SiF4 adsorbed on amorphous SiO2 with 4.1 Si-CH3 per nm², coverage 0.69 per nm², intact; rev-vdW-DF2//r2SCAN+rVV10 (remark: not checked against measurements; one small patch, and a learned potential made the glass); ΔE_ads (negative means binding) -0.32 eV
Si0.5Ge0.5(100)-p(2×2) (clean, asymmetric-dimer model), O atom (bonded to H and C) of intact adsorbed hexafluoroacetylacetone (enol), coverage = 0.82/nm2; r2SCAN ΔSCF on r2SCAN+rVV10 geometries (remark: its lab check passed, but had no case like this; one random arrangement of the alloy); O 1s core-level binding energy (CLBE, from the surface's pre-adsorption vacuum level, aligned to one measured peak) 537.83 eV
otherwise hydrogen-covered silicon (110) face, band of the bend of SiH bonded to Ge and two Si (2 modes per cell) at the reacting site after the step GeH3* → GeH* + H2(g) (at two bonded surface atoms (Ge-GeH3 and Ge-H)), lateral cell size 1.3 nm²; r2SCAN+rVV10 (remark: the product may have lower forms); intensity-weighted centroid of the harmonic frequencies 635 cm-1; ω_harm (D in place of H) 475 cm-1
SiHI(a) → SiH(a) + I(a) on the Mo(321) facet; rev-vdW-DF2 (remark: the saddle is mainly another motion than the bond's breaking); breaking Si-I bond distance at the TS 2.54 angstrom; TS imaginary mode frequency with a frozen slab (absolute value) 27 cm-1; transition-state net Bader charge of the adsorbate -0.56 e; ΔE_ZPE‡ for the forward reaction -0.01 eV
HfSiO4 (I41/amd), Mo on Si's site; r2SCAN with HSE06 band edges (remark: a further charge may be stable; the carriers may be the host's own; a charge may not be stable); lowest stable net charge -4 e
underdense amorphous InGaZnO4 of density 4.75 g/cm³, O atom (neighbours Zn at 1.93 Å (which has 3 O), In at 2.09 Å (4 O), In at 2.09 Å (5 O); 2.86 Å from the defect) at an O vacancy holding one H (charge +1; as H on metal; the missing O was bonded to 2 In, 1 Ga and 1 Zn; nearest metals Zn at 2.1 Å, Ga at 2.2 Å, In at 2.6 Å, In at 2.7 Å and Ga at 3.3 Å); r2SCAN meta-GGA (remark: such values missed their lab check; a learned potential made the glass); ¹⁷O quadrupolar coupling constant C_Q 5.92 MHz; quadrupolar asymmetry 0.38
copper replacing one host atom in the outermost plane of the aluminum (111) surface; rev-vdW-DF2 (remark: this method missed its lab check on pure metals); substitutional formation energy E_form (Cu supplied by solid copper, Al removed to solid aluminum) -0.02 eV; energy of the impurity at this site relative to the same kind of site 4.7 Å deep (negative means more stable here) 0.05 eV
a-InZnO (In:Zn = 1:1), O atom (bonded to 1 In and 3 Zn at 1.90 to 2.17 Å), melt-quench model no. 2, without defects; HSE06 on r2SCAN geometries (remark: such values missed their lab check; a learned potential made the glass); ¹⁷O quadrupolar coupling constant C_Q 4.48 MHz
amorphous Si3N4, surface groups: 4.3 NH2/nm² + 4.3 NH/nm², reaction Mo(MeCp)(CO)2(NO) → Mo(MeCp)(CO)(NO)* + CO (Mo(MeCp)(CO)2(NO) = dicarbonyl(methylcyclopentadienyl)(nitrosyl)molybdenum) at a full inhibitor layer of acetylacetone (enol) (bound by Hacac + NH2* → C5H7O2* + NH3; 3.4 per nm²), less one molecule per cell,, lateral cell area: 1.16 nm²; optB88-vdW//r2SCAN+rVV10 (remark: not checked against measurements; its edge-sharing tetrahedra may be unusually reactive; one patch of a glass that a learned potential made; the slab has a lower form); reaction energy from the separated reactants to the adsorbed products 0.86 eV; energy of the separated products relative to the separated reactants 1.15 eV
Co(CH3N(CH2)CH2CH2N(CH3)CH3)Cl2 adsorbed on Co/Si-terminated CoSi(100); rev-vdW-DF2; Co–N bond length in the adsorbate 2.30 angstrom; longest C-N bond length in the adsorbate 1.51 angstrom; C–C bond length in the adsorbate 1.52 angstrom; longest Co-Cl bond length in the adsorbate 2.42 angstrom
the gas-phase silylation Ti(N(CH3)2)4 + Si2H6 → Ti(N(CH3)2)3(SiH3) + SiH3N(CH3)2; r2SCAN-D4//ωB97X-D3(BJ) (remark: not checked against measurements); enthalpy of reaction at 298 K 39.4 kJ mol⁻¹
4H-SiC (P63mc), V on C's site, 4H polytype, quasi-cubic (k) C site, neutral, 3 unpaired electrons, V relaxed off the site, like an interstitial beside a vacancy, 1e20 defects/cm³; HSE06 (partly with r2SCAN force constants) + T-matrix and Boltzmann transport (remark: the same calculation in r2SCAN missed its lab check; leaves out scattering by the defect's spin or reorientation; from a small supercell, whose images affect the defect strongly); average defect scattering rate of 2 THz phonons from the force-constant difference alone 0.28 ns⁻¹; average defect scattering rate of 3 THz phonons from the force-constant difference alone 1.6 ns⁻¹; average defect scattering rate of 4 THz phonons from the force-constant difference alone 6.0 ns⁻¹; average defect scattering rate of 6 THz phonons from the force-constant difference alone 66 ns⁻¹; average defect scattering rate of 8 THz phonons from the force-constant difference alone 200 ns⁻¹; average defect scattering rate of 12 THz phonons from the force-constant difference alone 180 ns⁻¹
Mn at the Σ5 (210)[001] symmetric tilt grain boundary in fcc Rh, substituting for Rh, 6.19 solute atoms per nm²; r2SCAN + Landauer transport (remark: this method missed its lab check on pure metals' clean boundaries; what a magnetic solute adds depends strongly on the functional; may not be converged); AR_↑ 1.02 fΩ m²; spin-down areal resistance 1.19 fΩ m²
WS2 (2H polytype, P63/mmc) containing 5.7×10²⁰ Nb atoms per cm³ on 3.12% of its W lattice sites, layered crystal in bulk form, neutral dopant superlattice, r2SCAN+rVV10 cell parameters of the undoped host, SOC excluded; HSE06 on r2SCAN+rVV10 geometries (remark: not checked against measurements); energy of the conduction valley at 0.25 of the way from K to H relative to the band edge (undoped host) 0.119 eV; change on doping in the energy of the conduction valley at 0.25 of the way from K to H relative to the band edge 0.016 eV
baddeleyite-type HfO2, nickel interstitial (Ni(i)), charge +3, spin 1/2, about C1 symmetry, nucleus: O with 1 Ni at 1.83 Å and 3 Hf at 2.18 to 2.22 Å, 1.83 Å from the atom with the most spin, the higher in isotropic coupling's size of 2 such; HSE06 hybrid DFT; a_iso(¹⁷O) -4.48 MHz; A_dip(¹⁷O) (A∥ = A_iso + 2A_dip) 3.14 MHz; e²qQ/h for ¹⁷O -6.15 MHz; η_EFG 0.31; spin density integrated over the atom's Voronoi cell -0.024 electrons; spin-up minus spin-down p occupation in the atom's PAW sphere -0.022 electrons
cubic LiRhIn2 (Fm-3m), cell and coordinates from the r²SCAN meta-GGA; r2SCAN + Boltzmann transport with a constant relaxation time (remark: this method missed its lab check on Hall coefficients for a constant mean free path); ordinary Hall coefficient R_0 in the weak-field limit at 295 K (negative for electron-like carriers) 1.17 ×10⁻¹⁰ m³/C
interstitial hydrogen in amorphous gallium zinc oxide (Ga:Zn = 1:5), 150-atom supercell, sample 4; r2SCAN meta-GGA (remark: a learned potential made the glass; not checked against measurements; the RPA puts such levels lower in energy); conduction band minimum minus the (+1/-1) transition level from the lowest formation energy over sites in each charge state (only the hydride included for -1) -0.62 eV; E_c − E(+1/-1), lowest-energy site for each charge state -0.62 eV
cubic Cu (Fm-3m), Cu-site Al impurity at the edge dislocation (b = 1/2⟨110⟩), b = 1/2⟨110⟩, line direction ⟨112⟩, slip plane (111), defect spacing of 8.7 Å along the line; DFT (PBEsol); nearest-neighbor distance of Al in the bulk 2.54 angstrom; Löwdin charge of Al in the bulk -1.28 e
the reaction Ru(C2H5)Cp(CO)2* → Ru(cyclo[CCHCHCHCH])(C2H5)(CO)2* + H* on Ru(0001); rev-vdW-DF2 (remark: this method missed its lab check); forward barrier E_a,fwd, referenced to the adsorbed reactant 0.19 eV; apparent activation energy relative to the gas-phase reactant -2.62 eV
non-crystalline SrTiO3, reaction Ti-O + H2O → Ti-OH + H-O of one molecule with one Ti-O bond, Ti–O scission at a site chosen as representative, 1.83 Å bond, target Ti bound to 5 O, leaving-group O shared by 2 Ti and 2 Sr at 90°, 94° and 129° to the cleaved bond; rev-vdW-DF2 on r2SCAN+rVV10 geometries (remark: the same calculation in r2SCAN+rVV10 missed its lab check on reaction energies; a learned potential made the glass; other bonds change too; the search is unsure in glasses with a metal; the attacked bond doesn't fully break); energy change on reaction, starting from the free gas and the gas-free glass (negative when favoured) -0.01 eV
clean Ir(111), reaction SiHMe3 → SiMe3* + H* (dissociative adsorption), 1.02 nm² slab cell; r2SCAN+rVV10; zero-point correction to ΔE_rxn, from the separated reactants to the product -0.05 eV
a-InGaO (In:Ga = 3:1), O atom (bonded to 3 In; 3.10 Å from the defect) at an O vacancy holding two H (charge +2; as one H on metal and a hydroxyl; the missing O was bonded to 2 In and 2 Ga; nearest metals Ga at 2.0 Å, In at 2.2 Å, Ga at 2.2 Å, In at 2.7 Å and Ga at 3.4 Å); r2SCAN meta-GGA (remark: not checked against measurements; a learned potential made the glass; without the cell's charged background, about 0.2 eV higher per unit of positive charge; with the core hole its sign may differ); initial-state chemical shift of the O 1s binding energy from its mean in the defect-free film 0.11 eV; initial-state O 1s core-level binding energy shift relative to the same atom in the defect-free structure 0.19 eV
non-crystalline Zr2Al2O7, reaction Al-O + NH3 → Al-NH2 + H-O of one molecule with one Al-O bond, one scissile bond (1.83 Å, chosen for a low TS), attacked Al center bound to 5 O, leaving-group O to 2 Al and 1 Zr at 111° and 127° to the scissile bond; r2SCAN+rVV10 (remark: a learned potential made the glass); zero-point energy correction to the pre-reaction complex energy (relative to the free gas and the empty glass) 0.17 eV
clean InP(110) surface, reaction H2O(g) → OH* + H* (dissociative adsorption; OH goes to the In atom and H to the P atom) at two top atoms that surface each other across a trough (bare In and bare P), periodic cell with a 1.47 nm² cross section; r2SCAN+rVV10 (remark: not checked against measurements); adsorption energy E_ads of the reactant (negative = exothermic) -0.99 eV; energy change on forming the product from the separated reactants -0.26 eV